A (1 0 0) slab of LaAgO (space group P4/nmm, #129) (12.0 Å thin film) was studied in r²SCAN, where its surface formation energy equals 0.70 J/m².

The (11-20) surface of Cd2Zn2S3Te (space group R3m) (8.1 Å film) was studied in HSE, where its theoretical minimum direct band gap equals 2.454 eV.

InSbO₃ (space group R3̄, #148) was studied in MACE-MPA-0+D3(BJ) (machine-learned potential), where its elastic constant C44 equals 8.40 GPa and its ν_VRH equals 0.282.

Within r²SCAN+D3(BJ), the neutral S vacancy in NaAuS (space group P6₃/mmc, #194) (24 atoms/cell) (remark: doubtful) is found to have a cell spin magnetic moment of 0.001 μ_B.

Within HSE, the (11-20) surface of BaRhCu2 (space group R-3m) (4.3 Å film) is found to have a density of states within about 0.2 eV of the Fermi energy of 0.444 states/eV per atom.

Pd substituting for Ag (next to 10 Ag and 2 Pt) in PtAg8 (space group I4/mmm) (1 in 24) was studied in HSE12s, where its density of states within about 0.4 eV of the Fermi energy equals 0.207 states/eV per atom.

A (0 0 1) slab of In₂HfCl₂Br₄ (space group C2/m, #12) (6.0 Å thin film) was studied in MACE-MPA-0 (machine-learned potential), where its surface formation energy equals 0.02 J/m².

Within GGA-PBEsol, a (1 1 0) slab of Ta₂VW₃ (space group P4/mmm, #123) (6.7 Å thin film) is found to have a density of states within about 0.2 eV of the Fermi energy of 1.036 states/eV per atom.

A (11-20) film of LaAuGe (about 9 Å thick (on the ordered crystal's own axes), with Cu for the outermost Au) was studied in HISS, where its WF equals 3.39 eV.

In substituting for Mg (14-fold site) in Mg5PdAl (space group P4/mmm) (1 in 20) was studied in r²SCAN+rVV10, where its density of states within about 0.4 eV of the Fermi energy equals 0.322 states/eV per atom.

A (0 1 0) slab of Ag₂Al (space group P2₁/m, #11) (10.4 Å thin film) was studied in TM (remark: doubtful: it includes the strain energy of another functional's geometry), where its surface formation energy equals 1.37 J/m².

Within r²SCAN, the neutral Ba vacancy in BaYF₅ (space group P4/mmm, #123) (vs. pure elements, 28 atoms/cell) is found to have a formation enthalpy of 14.77 eV.

ZnHfO₃ (space group R3c, #161) was studied in HSE, where its volume equals 11.5 Å³ per atom.

As measured, undoped ZrV2O7 (Pa-3) has an optical gap of 2.05 eV (ceramic, 298 K, UV-vis absorption). Within HSEsol, a substitutional Ir impurity at the Zr site in cubic zirconium pyrovanadate (space group Pa3̄, #205) (1 out of 4) is found to have a theoretical largest spacing between adjacent energy levels near the Fermi level of 1.226 eV, a theoretical HOMO-LUMO gap of 0.938 eV, a cell spin magnetic moment of 1 μ_B and a maximum site-projected spin moment of 0.529 μ_B.

Within GGA-PBEsol, ZrIrNi (space group P2₁/m, #11) is found to have a theoretical E_gap of 0.00 eV.

A substitutional B impurity at the N site (next to 3 Mo and 3 V) in V₃Mo₅N₈ (space group P3̄m1, #164) (1 out of 16) was studied in HSE, where its substitutional energy equals 1.40 eV.

A substitutional Cl impurity at the C site (site 1 of 2) in Zr₄NiC₃ (space group P6₃/mmc, #194) (1 out of 18) was studied in r²SCAN, where its lattice parameter a equals 3.360 Å, its lattice constant c equals 23.60 Å, its doped-site bond distance d_avg, averaged over the 6 nearest neighbours equals 2.578 Å and its volume change per atom equals 1.554 %.

Se substituting for Te (6-fold site) in Sn2Sb2STe4 (space group P-3m1) (1 in 16) was studied in HSE, where its theoretical largest spacing between adjacent energy levels near the Fermi level equals 0.369 eV and its theoretical HOMO-LUMO gap equals 0.369 eV.

Within r²SCAN+rVV10, V2WTa2C5 (space group R3m) is found to have a density of states within about 0.4 eV of the Fermi energy of 0.453 states/eV per atom.

A neutral Ti vacancy (15-fold site) in Ti5Pt3 (space group P63/mcm) (32-atom cell, Ti-rich) was studied in SOGGA (remark: doubtful: it includes the strain energy of another functional's geometry), where its formation enthalpy equals 3.66 eV.

CaPdAlGe (space group R3m, #160) was studied in GGA-PBEsol, where its theoretical E_gap equals 0.00 eV.

Within optB88-vdW, a substitutional As impurity at the Te site (site 2 of 3) in 1T'-tantalum(IV) telluride (space group C2/m, #12) (1 out of 18) (remark: doubtful: the cells may differ in a second way, such as a distortion that only some of them made, so their differences needn't come from the stated change) is found to have a density of states within about 0.4 eV of the Fermi energy of 0.402 states/eV per atom.

Sc₂In₂AlGa₂N₇ (space group Cm, #8) was studied in BEEF-vdW (remark: doubtful: it includes the strain energy of another functional's geometry), where its mixing enthalpy with respect to Cm Sc₂In₂Ga₃N₇ and Cm Sc₂In₂Al₃N₇ equals 1.456 meV/atom.

A substitutional Cd impurity at the Al site in Ni₇Al (space group Fm3̄m, #225) (1 out of 4) was studied in PBEsol+DMFT, where its largest persistent d-electron local moment in the paramagnet equals 0.239 μ_B and its largest instantaneous d-shell magnetic moment equals 1.052 μ_B.